[DFT-r2SCAN] NiPd3Zn12 (#123): mean Ni Bader volume = 13.1 Å^3, mean Pd Bader volume = 17.5 Å^3, mean Zn Bader volume = 12.6 Å^3
[DFT-r2SCAN] Sc4TaN5 (#71): mean Sc Bader volume = 8.6 Å^3, mean Ta Bader volume = 11.2 Å^3, mean N Bader volume = 13.0 Å^3
[r²SCAN+rVV10] Ba4Pt2Cl (#166): mean Ba Bader volume = 36.6 Å^3, mean Pt Bader volume = 41.6 Å^3, mean Cl Bader volume = 35.8 Å^3
[DFT-r2SCAN] MnPd3Pt2 (#65): mean Mn Bader volume = 10.2 Å^3, mean Pd Bader volume = 14.9 Å^3, mean Pt Bader volume = 17.3 Å^3
[DFT-r2SCAN] Ca2Ni6BP (#166): mean Ca Bader volume = 12.8 Å^3, mean Ni Bader volume = 14.2 Å^3, mean B Bader volume = 8.6 Å^3, mean P Bader volume = 17.2 Å^3
[DFT-r2SCAN] Ca7In3O2 (#65): mean Ca Bader volume = 15.1 Å^3, mean In Bader volume = 48.0 Å^3, mean O Bader volume = 16.6 Å^3
[DFT-r2SCAN] Au7GaBi2 (P-4m2): mean Au Bader volume = 20.9 Å^3, mean Ga Bader volume = 14.3 Å^3, mean Bi Bader volume = 23.9 Å^3
[DFT-r2SCAN] δ1-lithium zinc phosphate: mean Li Bader volume = 3.1 Å^3, mean Zn Bader volume = 10.7 Å^3, mean P Bader volume = 2.8 Å^3, mean O Bader volume = 16.4 Å^3